{"compound": "trigonal CsKRhF₆", "space_group": "No. 149", "method": "DFT (r2SCAN)", "magnetic moment at the Rh site [μB]": 0.59, "magnetic moment at the F site [μB]": 0.04}
{"compound": "rhombohedral NiBrF₂", "space_group": "No. 166", "method": "r2SCAN+U+rVV10", "magnetic moment at the Ni site [μB]": 1.75, "magnetic moment at the F site [μB]": 0.10}